Compound, System, Functional, Remark, Result
gaseous Mo(tBu)Cl5, name: (tert-butyl)pentachloromolybdenum, B2GP-PLYP-D3(BJ)//ωB97X-D3(BJ), not checked against measurements; lacks the spin-orbit correction, vertical detachment energy (VDE) of the structurally rearranged anion 2.37 eV
gaseous Fe(CO)3, name: tricarbonyliron, B2GP-PLYP-D3(BJ)//ωB97X-D3(BJ), not checked against measurements; a ground state's spin is unsure; spin-contaminated; an electronic state is unsure, anion vertical detachment energy 2.78 eV